SbAsS3 (P21/c): theory against experiment

Density
- calculated, r2SCAN: 3.59 g/cm³
- calculated, r2SCAN+rVV10: 3.91 g/cm³
- lab: 3.92 g/cm³ (getchellite)
- lab: 3.98 g/cm³ (getchellite, synthetic, X-ray density)